{"formula": "LiNbO3-type ZnTiO₃", "xc": "DFT (r2SCAN)", "effective mass of the hole polaron [m_0]": 6.3}
{"formula": "AuSb3S", "sg": "P21/m", "case": "197Au Mössbauer spectrum", "xc": "r2SCAN+rVV10", "Au quadrupole splitting [mm/s]": 0.68, "Vzz(Au) [×10²¹ V/m²]": 5.81, "EFG asymmetry (Au)": 0.81}
{"formula": "film of InP(100) on InGaP₂(001) [zincblende (100)], lattice match 4", "xc": "r2SCAN+rVV10", "separation work [J/m2]": 2.36}
{"formula": "CaPd₂Au", "sg": "P4/mmm", "case": "Mössbauer signal from 197Au nuclei", "xc": "DFT (r2SCAN)", "Au quadrupole splitting [mm/s]": -1.99, "Vzz(Au) [×10²¹ V/m²]": -18.8, "EFG asymmetry (Au)": 0.00}
{"formula": "tetradymite Bi₂Te₂S", "xc": "r2SCAN+rVV10", "Vzz(Bi) [×10²¹ V/m²]": -0.81, "Bi quadrupolar coupling constant CQ (absolute value) [MHz]": 8.22, "highest Bi NQR frequency [MHz]": 1.37, "Vzz(Te) [×10²¹ V/m²]": -1.10, "EFG asymmetry (Te)": 0.00}
{"formula": "La₂AuZn₄Al₃", "sg": "P4̄m2", "xc": "DFT (r2SCAN)", "Au quadrupolar coupling constant CQ (absolute value) [MHz]": 57.8, "highest Au NQR frequency [MHz]": 28.9}
{"formula": "Ba₂BiScO₆", "sg": "Fm3̄m", "case": "holes", "xc": "HSE06 with spin–orbit coupling", "Seebeck coefficient at room temperature and a carrier concentration of 1e+18 cm⁻³ [μV/K]": 736, "Seebeck coefficient at room temperature and a carrier concentration of 1e+19 cm⁻³ [μV/K]": 538, "Seebeck coefficient at room temperature and a carrier concentration of 1e+20 cm⁻³ [μV/K]": 341, "Seebeck coefficient at room temperature and a carrier concentration of 1e+21 cm⁻³ [μV/K]": 154}
{"formula": "RbY₆C₂Br₁₂", "sg": "P1̄", "xc": "r2SCAN+rVV10", "CBM effective mass [m_0]": 2.80}
{"formula": "In2O3", "sg": "Pnma", "xc": "HSE06 with spin–orbit coupling", "undoped thermopower S at 900 K with relaxation time inversely proportional to the DOS [μV/K]": -855}
{"formula": "Ag₆AuSb", "sg": "P1̄", "case": "Mössbauer signal from 197Au nuclei", "xc": "DFT (r2SCAN)", "Au quadrupole splitting [mm/s]": 1.53, "Vzz(Au) [×10²¹ V/m²]": 14.4, "EFG asymmetry (Au)": 0.04}
{"formula": "Rb₃PaU₃Se₈", "sg": "R3̄m", "xc": "r2SCAN+rVV10", "mean Bader charge on rubidium atoms [e]": 0.80, "mean Bader charge on protactinium atoms [e]": 2.06, "mean Bader charge on uranium atoms [e]": 1.85, "mean Bader charge on selenium atoms [e]": -1.25}
{"formula": "CuOF₂", "sg": "C2/m", "xc": "r2SCAN+rVV10", "net spin moment [μB per atom]": 0.00}
{"formula": "Ti(0001) on NaTaO3(010) (orthorhombic perovskite structure)", "xc": "r2SCAN+rVV10", "remark": "the interface didn't stay intact; this method failed its lab check", "ideal work of separation (W_sep) [J/m2]": 1.77, "interfacial work of adhesion (bounded above by 2γ of the metal) [J/m2]": 1.77, "equilibrium contact angle [°]": 103}
{"formula": "Ba2ZnO3", "sg": "C2/c", "case": "Cr on Zn's site, in the growth that favours it most", "xc": "r2SCAN with HSE06 band edges", "formation energy (EF = Eg/2) [eV]": 0.09}
{"formula": "AgTeSeO₆", "sg": "C2/c", "xc": "DFT (r2SCAN)", "mean atomic volume [A^3/atom]": 13.3}
{"formula": "Ni3Sn-type La₃Al", "sg": "P6₃/mmc", "xc": "DFT (r2SCAN)", "width of the hyperbolic region [eV]": 0.00}
{"formula": "Hf₂Fe₃Ge", "sg": "P6₃/mmc", "xc": "r2SCAN with spin–orbit coupling", "magnetocrystalline anisotropy K [MJ/m³]": -1.42, "magneto-crystalline anisotropy energy E_MCA [meV per magnetic atom]": -0.26}
{"formula": "Co₃PtTe₈", "sg": "C2/m", "xc": "r2SCAN+rVV10", "Vzz(Pt) [×10²¹ V/m²]": 5.02, "EFG asymmetry (Pt)": 0.24}
{"formula": "MnNi₆Al", "sg": "P4/mmm", "xc": "r2SCAN with spin–orbit coupling", "magnetocrystalline anisotropy K [MJ/m³]": -0.13, "magneto-crystalline anisotropy energy E_MCA [meV per magnetic atom]": -0.012}
{"formula": "Y₂NiPtC", "sg": "P4/mmm", "xc": "DFT (r2SCAN)", "Vzz(Pt) [×10²¹ V/m²]": 0.89, "EFG asymmetry (Pt)": 0.00}
{"formula": "PbAs₂O₆", "sg": "P3̄1m", "case": "Pb vacancy (V_Pb), in the growth that favours it most", "xc": "r2SCAN with HSE06 band edges", "E_form at the VBM (q = -1) [eV]": 4.08}
{"formula": "FePd₆Au", "sg": "P4/mmm", "case": "Mössbauer signal from 197Au nuclei", "xc": "DFT (r2SCAN)", "Au quadrupole splitting [mm/s]": 0.25, "Vzz(Au) [×10²¹ V/m²]": 2.39, "EFG asymmetry (Au)": 0.00}
{"formula": "FeCr₂Se₄", "sg": "C2/m", "xc": "r2SCAN shifted to the HSE06 gap", "index of refraction at 4° to the a-axis for a wavelength of 589 nm": 4.53}
{"formula": "amorphous Al0.8Si0.2O0.36N0.83 on 4H-SiC", "xc": "r2SCAN with hybrid band edges", "remark": "a learned potential made the glass; this method failed a lab check: barrier for electrons", "CBO (insulator relative to the semiconductor) [eV]": 0.905}
{"formula": "Cd2Sn2Sb3As", "sg": "C2", "xc": "r2SCAN+rVV10", "u_rms(Cd) along a at 298 K [Å]": 0.150, "r.m.s. amplitude of vibration of cadmium parallel to the b axis at 298 K [Å]": 0.147, "rms displacement of Cd along c at 298 K [Å]": 0.148, "u_rms(Sn) along a at 298 K [Å]": 0.114, "r.m.s. amplitude of vibration of tin parallel to the b axis at 298 K [Å]": 0.119, "rms displacement of Sn along c at 298 K [Å]": 0.120}
{"formula": "a-AlN", "case": "Cl interstitial (Clᵢ)", "xc": "hybrid DFT (HSE06)", "remark": "this method missed its lab check in oxides; a learned potential made the glass; only 2 of 6 sites gave a value", "σ[ε_vert(0→+1) − E_VBM] over sites [eV]": 0.13}
{"formula": "MnPd₂Au", "sg": "P4/mmm", "case": "Mössbauer signal from 197Au nuclei", "xc": "DFT (r2SCAN)", "Au quadrupole splitting [mm/s]": -0.91, "Vzz(Au) [×10²¹ V/m²]": -8.54, "EFG asymmetry (Au)": 0.00}
{"formula": "NaTl₃Pu₂Se₆", "sg": "C2/m", "xc": "r2SCAN+rVV10", "Se 4p electron count per atom (filled states)": 4.4, "mean energy of the filled selenium 4p states measured from the valence band edge [eV]": -1.87}
{"formula": "Ca₅TaN₄F₂", "sg": "Amm2", "xc": "DFT (r2SCAN)", "cohesive energy with SOC [eV per atom]": 5.19}
{"formula": "Ba₃Sr₄O₇", "sg": "Immm", "case": "Sr self-interstitial (Srᵢ), in the growth that favours it most", "xc": "r2SCAN with HSE06 band edges", "remark": "further charges may be stable", "E_form at the VBM (q = +2) [eV]": -2.03, "E_form at the VBM (q = +1) [eV]": 1.81}
{"formula": "VGe2 on H-terminated diamond(001)", "xc": "DFT (r2SCAN)", "interfacial energy γ [J/m2]": 1.51}
{"formula": "Y4N2S", "sg": "C2/m", "xc": "DFT (r2SCAN)", "Vzz(N) [×10²¹ V/m²]": 0.23, "EFG asymmetry (N)": 0.76, "N quadrupolar coupling constant CQ (absolute value) [MHz]": 0.113, "highest N NQR frequency [MHz]": 0.106, "EFG asymmetry (S)": 0.71}